{"formula": "monoclinic Ge5H10N2Te2", "sg": "C2/c, monoclinic", "case": "at 6 GPa", "xc": "r²SCAN+rVV10+SOC", "cell volume per atom [Å³ per atom]": 12.5}
{"formula": "monoclinic Mn2Hf3Si4", "sg": "C2/m, monoclinic", "case": "+2.25% biaxial strain in the (001) plane", "xc": "DFT-PBEsol", "cell volume per atom [Å³ per atom]": 15.5}